{"compound": "tetragonal BaIn4", "space_group": "#139", "system": "dilute Co solute", "method": "DFT-r2SCAN", "remark": "it replaces In", "solution energy referenced to the solute chemical potential at saturation [eV]": 0.88, "misfit volume ΔV [Å³ per solute atom]": -18.8, "μ_solute [μ_B]": 1.7}
{"compound": "CuMnO2", "space_group": "C2/m", "system": "(31-1) surface, ending in CuMnO2 over CuMnO2, from the bulk band edges", "method": "r2SCAN+U", "electron affinity (EA) [eV]": 3.99}
{"compound": "tetragonal Cd2SnGeP4", "space_group": "#82", "system": "H_i defect", "method": "r2SCAN with HSE06 band edges", "remark": "further charges may be stable", "trap level Et − Ev (-/+) [eV]": 1.31, "trap depth Ec − Et (-/+) [eV]": 0.09}
{"compound": "monoclinic InSbSe", "space_group": "#8", "system": "H_i defect", "method": "r2SCAN+rVV10 with HSE06 band edges", "trap level Et − Ev (-/+) [eV]": 0.96, "trap depth Ec − Et (-/+) [eV]": 0.55}
{"compound": "monoclinic Cu2P7", "space_group": "#12", "system": "H_i defect", "method": "r2SCAN with HSE06 band edges", "remark": "further charges may be stable", "zero-phonon line energy E_ZPL for capture of a hole by the defect with charge -1 [eV]": 0.68, "lattice reorganization energy λ (h⁺ capture, initial q = -1) [eV]": 0.10, "luminescence band maximum for radiative capture of a hole by the defect with charge -1 [eV]": 0.58, "emission linewidth at room temperature for hole capture by the -1 charge state [eV]": 0.21}
{"compound": "rutile SnO2", "space_group": "P42/mnm", "system": "H on O's site, in the growth that favours it most", "method": "r2SCAN with HSE06 band edges", "remark": "further charges may be stable", "defect formation energy of the +1 charge state for EF at the valence band edge [eV]": -0.79, "defect formation energy of the 0 charge state for EF at the valence band edge [eV]": 2.03}
{"compound": "K3NaTh2O6", "space_group": "C2/c", "system": "Mg on Na's site, in the growth that favours it most", "method": "r2SCAN with HSE06 band edges", "defect formation energy of the +1 charge state for EF at the valence band edge [eV]": -1.65}
{"compound": "Sm3Au3Bi4", "space_group": "I-43d", "system": "Sm on Au's site", "method": "r2SCAN+rVV10 with HSE06 band edges", "remark": "4f levels left out", "trap level Et − Ev (+/2+) [eV]": 0.31, "trap depth Ec − Et (+/2+) [eV]": 0.46, "trap level Et − Ev (0/+) [eV]": 0.67, "trap depth Ec − Et (0/+) [eV]": 0.10}